DFT results

PBEsol gives intermetallic Fe3Co3Ni in Fmm2 a magnetic moment per atom of 1.8 μ_B/atom.

v2-sregTM predicts that the (010) surface of Y2FeC2 in C2/m (10.0 Å film) has a magnetic moment per atom of 0.4 μ_B/atom.

r2SCAN predicts that intermetallic FePt3Ni3 in Cm has a magnetic moment per atom of 0.9 μ_B/atom.

TM predicts that rubidium europium sulfide (RbEuS2) in R-3m has a magnetic moment per atom of 1.5 μ_B/atom.

HSE12s gives intermetallic NiCu5(11-20) in P-3m1 (6.3 Å thick film) a magnetic moment per atom of 0.2 μ_B/atom.

optB86b-vdW predicts that the (0001) surface of Rh7Co2 in P-31m (12.8 Å film) (remark: not the ground state) has a magnetic moment per atom of 0.6 μ_B/atom.

r2SCAN gives intermetallic Co5Ag3(100) in Imm2 (5.3 Å thick film) a magnetic moment per atom of 1.2 μ_B/atom.

r2SCAN gives intermetallic RuCoNiAl(100) in I-4m2 (3.6 Å thick film) a magnetic moment per atom of 0.8 μ_B/atom.

PBEsol predicts that Cr3CAs(110) in Cmcm (11.2 Å thick film) (remark: not the ground state; doubtful) has a magnetic moment per atom of 0.3 μ_B/atom.

r2SCAN predicts that intermetallic Mn2Fe2Co3(101) in I4/mmm (8.2 Å thick film) has a magnetic moment per atom of 2.4 μ_B/atom.

r2SCAN gives intermetallic Fe2Pt5Ni3(101) in P4/mmm (10.6 Å thick film) a magnetic moment per atom of 1.1 μ_B/atom.

HSE06 predicts that intermetallic EuZn2 in Imma has a magnetic moment per atom of 2.5 μ_B/atom.

r²SCAN+SOC gives intermetallic U2Ni2Sn in P4/mbm a magnetic moment per atom of 0.4 μ_B/atom.

r2SCAN gives copper zinc cadmium oxide (Cu4ZnCdO8) in F-43m a magnetic moment per atom of 0.6 μ_B/atom.

r2SCAN predicts that intermetallic YHf4Co5(110) in P4/mmm (8.9 Å thick film) has a magnetic moment per atom of 0.3 μ_B/atom.

HSE06 gives the (10-10) face of indium nickel fluoride (InNiF6) in R-3 (5.8 Å thick film) a magnetic moment per atom of 0.2 μ_B/atom.

r²SCAN+rVV10 predicts that the (100) face of strontium copper chromium arsenide (SrCuCrAs2) in I-4m2 (6.0 Å thick film) has a magnetic moment per atom of 0.6 μ_B/atom.

PBEsol gives scheelite-type EuVO4(001) (8.5 Å thick film) a magnetic moment per atom of 1.0 μ_B/atom.

r²SCAN+rVV10 predicts that quaternary Heusler TiFeCoSn (remark: doubtful) has a magnetic moment per atom of 0.4 μ_B/atom.

LDA gives samarium titanium germanide (SmTiGe) in I4/mmm a magnetic moment per atom of 2.1 μ_B/atom.

r2SCAN predicts that intermetallic Fe6Co5Ni(10-10) in P-3m1 (10.3 Å thick film) has a magnetic moment per atom of 2.3 μ_B/atom.

HSE06 predicts that the (110) face of manganese ruthenium arsenide (MnRu2As) in Fm-3m (6.3 Å thick film) has a magnetic moment per atom of 1.0 μ_B/atom.

vdW-DF-cx predicts that a (100) surface slab of intermetallic Mn3Ga2Al2 (roughly 8 angstroms thick, using the ordered phase's crystallographic axes) has a magnetic moment per atom of 1.0 μ_B/atom.

r²SCAN+D3(BJ)-ATM predicts that intermetallic Ti2Cu3 in I4/mmm has a magnetic moment per atom of 0.3 μ_B/atom.

vdW-DF gives the (101) face of calcium cobalt antimonide (CaCoSb2) in P4/nmm (7.8 Å thick film) a magnetic moment per atom of 0.3 μ_B/atom.

HSE12 predicts that a nanosheet of MnGeTe3 in R-3 (2-layer slab) has a magnetic moment per atom of 0.8 μ_B/atom.

LDA+U gives CsRb2CrF6 in Fm-3m a magnetic moment per atom of 0.3 μ_B/atom.

optB86b-vdW+U predicts that rhombohedral NdOF has a magnetic moment per atom of 1.0 μ_B/atom.

PBEsol gives intermetallic VPt7(100) in I4/mmm (7.8 Å thick film) a magnetic moment per atom of 0.0 μ_B/atom.

HSE12s gives intermetallic FePd2Zn(110) in P4/mmm (3.9 Å thick film) a magnetic moment per atom of 1.0 μ_B/atom.

PBEsol+SOC predicts that NpTe in Fm-3m has a magnetic moment per atom of 1.9 μ_B/atom.

HSE12s gives chromium cobalt telluride (Cr3CoTe8) in C2/m a magnetic moment per atom of 0.7 μ_B/atom.